compound, symmetry, method, result
U6Ni, "I4/mcm, No. 140", r2SCAN meta-GGA, "ε″ (interband, 3 eV) 25; ε″ (interband, 5 eV) 14"
Ti4FeCo, "P4/mmm, No. 123", r2SCAN meta-GGA, "ε″ (interband, 0.5 eV) 57; ε″ (interband, 0.75 eV) 33; ε″ (interband, 1 eV) 26; ε″ (interband, 1.25 eV) 26; ε″ (interband, 1.5 eV) 30; ε″ (interband, 2 eV) 26"
ZrTa4Mn5, "P4/mmm, No. 123", r2SCAN meta-GGA, "ε″ (interband, 3 eV) 29; ε″ (interband, 5 eV) 15"
Y2NiGa, P4/mmm, r2SCAN meta-GGA, "ε″ (interband, 0.5 eV) 57; ε″ (interband, 0.75 eV) 43; ε″ (interband, 1 eV) 29; ε″ (interband, 1.25 eV) 23; ε″ (interband, 1.5 eV) 18; ε″ (interband, 2 eV) 18"
SrCaAu10, "Pmmm, No. 47", r2SCAN meta-GGA, "ε″ (interband, 3 eV) 6.5; ε″ (interband, 5 eV) 4.9"
La4Ni13C4, Cmmm, r2SCAN meta-GGA, "ε″ (interband, 3 eV) 13; ε″ (interband, 5 eV) 8.2"
ZrPd5P, P4/mmm, r2SCAN meta-GGA, "ε″ (interband, 0.5 eV) 24; ε″ (interband, 0.75 eV) 24; ε″ (interband, 1 eV) 25; ε″ (interband, 1.25 eV) 29; ε″ (interband, 1.5 eV) 33; ε″ (interband, 2 eV) 28"
Pd2Zn3Al2, "C2/m, No. 12", r2SCAN meta-GGA, "ε″ (interband, 3 eV) 13; ε″ (interband, 5 eV) 7.8"
La4B3C4, "P2/m, No. 10", r2SCAN meta-GGA, "ε″ (interband, 3 eV) 5.4; ε″ (interband, 5 eV) 7.0"
CuAuF4, I4/mcm, r2SCAN meta-GGA, "ε″ (interband, 0.5 eV) 27; ε″ (interband, 0.75 eV) 6.3; ε″ (interband, 1 eV) 3.2; ε″ (interband, 1.25 eV) 3.0; ε″ (interband, 1.5 eV) 2.3; ε″ (interband, 2 eV) 2.4"
LaPtZn4, Pmma, r2SCAN meta-GGA, "ε″ (interband, 0.5 eV) 83; ε″ (interband, 0.75 eV) 53; ε″ (interband, 1 eV) 35; ε″ (interband, 1.25 eV) 23; ε″ (interband, 1.5 eV) 20; ε″ (interband, 2 eV) 18"
La2PdGa7, "P-4m2, No. 115", r2SCAN meta-GGA, "ε″ (interband, 0.5 eV) 74; ε″ (interband, 0.75 eV) 55; ε″ (interband, 1 eV) 46; ε″ (interband, 1.25 eV) 39; ε″ (interband, 1.5 eV) 33; ε″ (interband, 2 eV) 30"
PuAgSn, "P63/mmc, No. 194", r2SCAN meta-GGA, "ε″ (interband, 0.5 eV) 49; ε″ (interband, 0.75 eV) 31; ε″ (interband, 1 eV) 23; ε″ (interband, 1.25 eV) 18; ε″ (interband, 1.5 eV) 20; ε″ (interband, 2 eV) 19"
Ba2Ni2Si, "R-3m, No. 166", r2SCAN+rVV10, "ε″ (interband, 0.5 eV) 49; ε″ (interband, 0.75 eV) 22; ε″ (interband, 1 eV) 14; ε″ (interband, 1.25 eV) 14; ε″ (interband, 1.5 eV) 14; ε″ (interband, 2 eV) 12"
Hf5Zr, "P-62m, No. 189", r2SCAN meta-GGA, "ε″ (interband, 0.5 eV) 13; ε″ (interband, 0.75 eV) 35; ε″ (interband, 1 eV) 45; ε″ (interband, 1.25 eV) 30; ε″ (interband, 1.5 eV) 26; ε″ (interband, 2 eV) 28"
Ba4SrLa3Te8, "R-3m, No. 166", r2SCAN+rVV10, "ε″ (interband, 3 eV) 2.8; ε″ (interband, 5 eV) 7.1"
Y3AlSe2, "Immm, No. 71", r2SCAN+rVV10, "ε″ (interband, 3 eV) 8.1; ε″ (interband, 5 eV) 5.8"
In3GaBi, "P21/m, No. 11", r2SCAN+rVV10, "ε″ (interband, 0.5 eV) 133; ε″ (interband, 0.75 eV) 103; ε″ (interband, 1 eV) 84; ε″ (interband, 1.25 eV) 73; ε″ (interband, 1.5 eV) 56; ε″ (interband, 2 eV) 36"
LaZrSb2, "R-3m, No. 166", r2SCAN+rVV10, "ε″ (interband, 0.5 eV) 19; ε″ (interband, 0.75 eV) 13; ε″ (interband, 1 eV) 9.7; ε″ (interband, 1.25 eV) 10; ε″ (interband, 1.5 eV) 11; ε″ (interband, 2 eV) 12"
CaMgZn, "Pnma, No. 62", r2SCAN meta-GGA, "ε″ (interband, 0.5 eV) 115; ε″ (interband, 0.75 eV) 53; ε″ (interband, 1 eV) 32; ε″ (interband, 1.25 eV) 29; ε″ (interband, 1.5 eV) 24; ε″ (interband, 2 eV) 8.9"
Co5Ni, Cmmm, r2SCAN meta-GGA, "ε″ (interband, 3 eV) 17; ε″ (interband, 5 eV) 3.9"
Nb2CrRu, "Fm-3m, No. 225", r2SCAN meta-GGA, "ε″ (interband, 0.5 eV) 28; ε″ (interband, 0.75 eV) 57; ε″ (interband, 1 eV) 38; ε″ (interband, 1.25 eV) 47; ε″ (interband, 1.5 eV) 59; ε″ (interband, 2 eV) 42"
BaPtZn3, "Cmcm, No. 63", r2SCAN meta-GGA, "ε″ (interband, 0.5 eV) 59; ε″ (interband, 0.75 eV) 49; ε″ (interband, 1 eV) 36; ε″ (interband, 1.25 eV) 24; ε″ (interband, 1.5 eV) 20; ε″ (interband, 2 eV) 11"
Y3Mg3Au2Ga, "P-62m, No. 189", r2SCAN meta-GGA, "ε″ (interband, 0.5 eV) 63; ε″ (interband, 0.75 eV) 38; ε″ (interband, 1 eV) 28; ε″ (interband, 1.25 eV) 29; ε″ (interband, 1.5 eV) 28; ε″ (interband, 2 eV) 19"